Calculated properties

compound, space group, functional, result
O, Cmme, r²SCAN+D3(BJ), energy relative to the C2/m structure 128.6 meV/atom
manganese platinum oxide (MnPtO3), No. 148, DFT-HSE06, theoretical band gap 2.63 eV